Calculated properties

InAlO3 (C2/m) was studied in DFT (PBEsol), where its mean distance from the Al site to its 6 nearest neighbours equals 1.960 Å. Al2GeSiO7 (Cm) was studied in DFT (PBEsol), where its mean distance from the Al site to its 6 nearest neighbours equals 2.052 Å.